Calculated properties

Within PBEsol on HSE06 geometries, a hydrogen interstitial in 3C-CSi (No. 216) (3C polytype, charge 0, spin 1/2, about Cs symmetry, nucleus: C with 4 Si at 1.89 Å, 6.11 Å from the atom with the most spin, mean of 3 alike) (remark: this charge is never the stable one; the cell is far too small for this state) is found to have an A_iso(¹³C) of 14.1 MHz, a dipolar ¹³C hyperfine coupling constant T (A∥ = a_iso + 2T) of 0.02 MHz and an integrated spin magnetization in the atom's Voronoi volume of 0.002 electrons.

A nitrogen substitutional adjacent to a hydrogen interstitial in cubic diamond (C) (charge +1, spin 1/2, about C3v symmetry, nucleus: C with 4 C at 1.53 to 1.56 Å, 2.53 Å from the atom with the most spin, mean of 6 alike) was studied in PBEsol on HSE06 geometries, where its A_iso(¹³C) equals 6.05 MHz, its dipolar ¹³C hyperfine coupling constant T (A∥ = a_iso + 2T) equals 0.94 MHz and its integrated spin magnetization in the atom's Voronoi volume equals 0.006 electrons.